Computed values

trigonal Au₆Bi₂Ge (P3̄, no. 147), Mn incorporated on the Bi sublattice (MnBi), sublattice concentration 1/6 / DFT-PBEsol / electronic DOS in a window of about ±0.4 eV centered on the Fermi energy: 0.359 states/eV per atom / spin polarization around the Fermi energy: -3.68 % / total magnetic moment per cell: 4.365 μB / largest local spin magnetic moment μ_spin: 4.186 μB
tetragonal Bi₂Ga₂Sn (I4/mmm, no. 139), Ge incorporated on the Sn sublattice (GeSn), sublattice concentration 1/5 / DFT (LDA) (remark: doubtful: it includes the strain energy of another functional's geometry) / substitution energy: 0.30 eV
monoclinic Cl₂Se₂Zr (C2/m, no. 12), two-dimensional (2D) nanosheet, 2L / HSE12 / E_vac − E_CBM: 4.05 eV
hexagonal Au₂InSb (112̄0) (P6̄m2, no. 187), 6.5 Å thick film / DFT-PBEsol / surface energy: 0.77 J/m²
tetragonal MoPd₄W (P4/mmm, no. 123), Ta incorporated on the W sublattice (TaW), sublattice concentration 1/9 / r²SCAN+SOC / electronic DOS in a window of about ±0.4 eV centered on the Fermi energy: 0.713 states/eV per atom
trigonal BInSb₂ (112̄0) (P3m1, no. 156), 8.1 Å thick film / DFT-r2SCAN / surface energy: 0.14 J/m²
tetragonal AlPd₅Y (P4/mmm, no. 123), Ni incorporated on the Pd sublattice (NiPd) (12-fold site), sublattice concentration 1/20 / HSE12s / electronic DOS in a window of about ±0.4 eV centered on the Fermi energy: 0.240 states/eV per atom
monoclinic BiS₆Sb₂Sc (Cm, no. 8) / B3PW91 (remark: doubtful: it includes the strain energy of another functional's geometry) / alloy formation enthalpy from the C2/m parent compounds BiSbS₃ and ScSbS₃: 10.46 meV per atom
Mo2Ir3B5 (Imm2), neutral B vacancy (site 3 of 3), 50-atom cell / DFT-r2SCAN / average outward relaxation of the first-neighbor shell around the defect: -0.050 Å / maximum host-atom displacement: 0.090 Å
tetragonal AuKTe₂ (P4/mbm, no. 127) / DFT-r2SCAN / average volume per atom: 34.1 Å3/atom
monoclinic Al₈HfSc₃ (Cm, no. 8), neutral vacancy on the Al sublattice (VAl) (site 2 of 4), 36-atom supercell / DFT-PBEsol / electronic DOS in a window of about ±0.4 eV centered on the Fermi energy: 0.599 states/eV per atom
Ag₆AuZn₂, (110) slab, roughly 11 angstroms thick, using the ordered phase's crystallographic axes / HISS / electronic DOS in a window of about ±0.2 eV centered on the Fermi energy: 0.187 states/eV per atom
orthorhombic AgNbO₇Se₂ (Cmcm, no. 63), Te incorporated on the Se sublattice (TeSe), sublattice concentration 1/8 / PET-OMat-S+D3(BJ) (machine-learned potential) / substitution energy: -0.88 eV
triclinic CdGaPd₄ (P1, no. 1) / DFT-PBEsol / electronic DOS in a window of about ±0.4 eV centered on the Fermi energy: 0.371 states/eV per atom / alloy formation enthalpy from the C2/m parent compounds Pd₂Cd and Pd₂Ga: 7.348 meV per atom
rhombohedral Ge₂IrNiSi₂ (R3̄m, no. 166), neutral Si-on-Ir antisite defect (SiIr), 24-atom supercell / vdW-DF3-opt1 / electronic DOS in a window of about ±0.4 eV centered on the Fermi energy: 0.337 states/eV per atom
ZrWSi, (001) film, about 8 Å thick (on the ordered crystal's own axes), with Ti for the outermost Zr / DFT-PBEsol / electronic DOS in a window of about ±0.2 eV centered on the Fermi energy: 0.687 states/eV per atom
tetragonal AgIrTi₄ (P4/mmm, no. 123) / DFT-r2SCAN / electronic DOS in a window of about ±0.4 eV centered on the Fermi energy: 0.514 states/eV per atom
MoIr3 (P63/mmc), Sb substituting for Mo, 1 in 6 / DFT-r2SCAN / electronic DOS in a window of about ±0.4 eV centered on the Fermi energy: 0.573 states/eV per atom
In5Ga3As8 (Pm), Sn substituting for As (site 4 of 8), 1 in 16 / DFT-PBEsol (remark: doubtful: the moment doesn't fit the electron count, so bands are partly filled on this k-mesh) / calculated E_LUMO − E_HOMO: 0.000 eV
orthorhombic BaF₁₂Mg₂Pb₃ (Amm2, no. 38) / DFT-r2SCAN / E_form: -3.30 eV atom⁻¹
IrCo7Ni2 (C2/m), (110) surface, 9.8 Å film / DFT-r2SCAN / magnetic moment: 1.58 μB per atom
HfIr8 (I4/mmm), (100) surface, 8.2 Å film / TASK / calculated bandgap: 0.00 eV
monoclinic Cl₄OsSc₄ (110) (C2/c, no. 15), 15.9 Å thick film / DFT-PBEsol / calculated smallest direct gap: 0.605 eV
hexagonal Sc₆Te₂Zn (101̄0) (P6̄2m, no. 189), 6.7 Å thick film / DFT-r2SCAN / electron work function: 3.24 eV
Ag3Sn, (0001) film, about 7 Å thick, with Pb for the outermost Sn / DFT (LDA) / calculated bandgap: 0.00 eV
Ba2Pt, (11-20) film, about 9 Å thick / DFT-HSE06 / calculated bandgap: 0.00 eV
cubic RhSbV (110) (F4̄3m, no. 216), 8.5 Å thick film / DFT-PBEsol / mean nearest-neighbor separation: 2.493 Å / slab thickness d between the centres of the outermost atoms: 6.824 Å / closest atom–atom distance: 2.311 Å
monoclinic AlAs₃BGa (010) (Cm, no. 8), 5.6 Å thick film / sX-LDA / calculated smallest direct gap: 0.896 eV
tetragonal CuIr₂Zr (P4/mmm, no. 123) / DFT-HSE06 / elastic constant C33: 337.3 GPa / elastic constant C44: 124.0 GPa / Poisson's ratio from the Hill-averaged bulk and shear moduli: 0.301
orthorhombic Ge₂LaPd (Cmcm, no. 63) / DFT-r2SCAN / electronic DOS in a window of about ±0.4 eV centered on the Fermi energy: 0.393 states/eV per atom
rhombohedral CdHgS₂ (R3̄m, no. 166), Au incorporated on the Hg sublattice (AuHg), sublattice concentration 1/7 / DFT-HSE06 (remark: doubtful) / total magnetic moment per cell: 0.250 μB / largest local spin magnetic moment μ_spin: 0.028 μB
Nb9Bi2S16 (Cm), middle pair / optB88-vdW (remark: doubtful: it includes the strain energy of another functional's geometry) / defect–defect interaction energy (negative if attractive): 0.089 eV